| formula | space group | method | result |
|---|---|---|---|
| Cd$_2$Tl$_3$Cl$_7$ | I4/mmm | vdW-DF2 | volume per atom 31.7 Å^3/atom |
| Hf$_2$Sc$_2$O$_7$ | Fd$\bar{3}$m | GGA-PBEsol | G$_{VRH}$ 87.81 GPa; Young's modulus (Voigt–Reuss–Hill average) 226.2 GPa; elastic stiffness coefficient c$_{11}$ 343.1 GPa; elastic stiffness coefficient c$_{12}$ 95.48 GPa; elastic stiffness coefficient c$_{44}$ 69.58 GPa; Poisson's ratio (Voigt–Reuss–Hill average) 0.288 |
| ordered Cd$_{0.4}$Hg$_{0.4}$Zn$_{0.2}$Te | Cm | PET-MAD-S 1.6 (machine-learned potential) | softest optical mode frequency at q = 0 (negative if unstable) 19.78 cm⁻¹ |
| ordered Mg$_{0.75}$Hg$_{0.25}$O | C2/m | r²SCAN | average of the 6 shortest interatomic distances from the Hg site 2.363 Å |